Calculated properties

| Crystal | Symmetry | System | Theory | Remark | Result |
|---|---|---|---|---|---|
| BiInSn | F4̄3m, no. 216 | (110)-oriented surface, thickness t = 7.8 Å | DFT-LDA | - | work function 4.2 eV |
| Zr2Sn3Se10 | C2/m | sheet, 2 layers | HSE06+D3 | - | calculated band gap 1.3 eV |
| Br₅Sn₂Tl | Fmmm, no. 69 | Sb on the Sn site, site fraction 1/8 | r²SCAN+rVV10 | - | calculated widest gap near the Fermi level 1.783 eV; calculated gap between filled and empty levels 0.000 eV |
| HfZr4Se10 | C2/m | neutral Se vacancy (site 3 of 5), 30-atom cell | BEEF-vdW | doubtful: the moment doesn't fit the electron count, so bands are partly filled on this k-mesh | net spin moment of the cell 1.112 μB; largest spin moment on one atom 0.255 μB |